DFT results

compound, space group, case, theory, result, measured
Mn7Fe16O32, "P-1, No. 2", -, r2SCAN+U, noncollinear (NCL) energy gain ΔE vs. the lowest collinear (CL) state 0.0 meV per magnetic atom; frozen-geometry noncollinear (NCL) energy gain 0.0 meV per magnetic atom; energy gain of noncoplanar order over the lowest coplanar or collinear state 0.0 meV per magnetic atom; stabilisation energy of the lowest-energy order found (collinear or non-collinear) with respect to the candidate's own magnetic order 0.0 meV per magnetic atom; net magnetisation per magnetic atom with non-collinear spins allowed 2.30 Bohr magnetons; μ₀M (noncollinearity allowed) 1.01 T, -
Pd5As3, P21/m, -, r2SCAN+rVV10, magnetic moment per atom 0.0 μB per atom, -
Bi2Pd3S6, "C2/m, No. 12", -, r2SCAN+rVV10, enthalpy of formation -0.4 eV atom⁻¹, -
Ni3Pd13Te2, C2/m, "double counting: fixed, bands: r2scan, kelvin: 600", "r2SCAN+DMFT at 600 K with a fixed double counting, paramagnetic", DMFT gap in the paramagnetic phase 0.0 eV; maximum single-axis long-lived local moment of the paramagnetic phase from DMFT 0.69 Bohr magnetons; largest DMFT instantaneous local moment m_inst along the spin quantisation axis 1.07 Bohr magnetons, -
Y2ZnNiSe5, "P6_3/mmc, No. 194", -, r2SCAN+rVV10, volume 23 A^3/atom, -
TiVTe2, P63/mmc, -, r2SCAN+rVV10, magnetic moment per atom 0.0 μB per atom, -
Na3VO4 (trisodium vanadate), "P6_3mc, No. 186", -, r²SCAN, electronic contribution to the dielectric constant from r2SCAN 2.52, -
NiCoGeO4, Imma, -, r2SCAN+U, theoretical electronic band gap 2.4 eV, -
MgTe, F-43m, -, r2SCAN+rVV10, enthalpy of formation -1.0 eV atom⁻¹, "MgTe (wurtzite (B4), P63mc): formation enthalpy = -208 kJ/mol, or -1.08 eV/atom (298 K)"
GeSeS, "P-4, No. 81", -, HSE, theoretical E_g^dir 2.85 eV, -
Mg2NbN3, Cmc21, (100) surface, r²SCAN, ionization potential 4.9 eV, -
Cu6In, "Fm-3m, No. 225", -, r²SCAN, mass density 8.27 g cm⁻³; formation energy with respect to competing phases 208 meV per atom; cohesive energy E_c 3.49 eV atom⁻¹; DOS at the Fermi level 0.23 per eV per atom, -
Ta2WNi9, "I4/mmm, No. 139", -, r²SCAN, mass density 12.53 g cm⁻³; formation energy with respect to competing phases 8 meV per atom; cohesive energy E_c 5.72 eV atom⁻¹; DOS at the Fermi level 0.42 per eV per atom, -
PdGaS3, "Pbam, No. 55", -, r2SCAN+rVV10, magnetic moment per atom 0.0 μB per atom, -
R-Nb2O5, C2/m, no spin, r2SCAN+rVV10, enthalpy of formation -2.9 eV atom⁻¹, Nb2O5 (monoclinic): formation enthalpy = -1897 kJ/mol (298 K)
NbPTe3Se, "P1, No. 1", -, r2SCAN+rVV10, enthalpy of formation -0.4 eV atom⁻¹, -
TaBeB, "P6_3/mmc, No. 194", -, "a learned potential, on a structure that the potential relaxed and DFT didn't", "equilibrium volume V_0 from ML force field relaxation only (no DFT relaxation) 9.83 A^3/atom; energy of formation ΔE_f from a machine-learned interatomic potential at the geometry optimized with that potential rather than DFT -0.698 eV atom⁻¹; ML-potential decomposition energy (negative if stable, structure relaxed by the potential and not by DFT) 21 meV per atom", -
AlV3O6, Ia-3, -, r2SCAN+U, volume 10 A^3/atom, -
Li4CrSi5N10, "Cm, No. 8", -, derived from DFT (r2SCAN), r²SCAN bandgap before the G₀W₀ correction 1.53 eV, -
MgMnVO3, "P3m1, No. 156", -, r²SCAN, magnetic moment per atom 0.0 μB per atom, -
Ca3NbO6, "R-3, No. 148", -, r²SCAN, enthalpy of formation -3.0 eV atom⁻¹, -
LuV2Zn4, "I4/mmm, No. 139", -, r²SCAN, mass density 8.25 g cm⁻³; cohesive energy E_c 3.06 eV atom⁻¹; DOS at the Fermi level 0.375 per eV per atom, -
CuFeSc2O5, P-6m2, -, r2SCAN+U, mass density 4.45 g cm⁻³; formation energy with respect to competing phases 27 meV per atom, -
NbV2O6, "Pca2_1, No. 29", -, r2SCAN+U, mass density 5.09 g cm⁻³; formation energy with respect to competing phases 4 meV per atom, -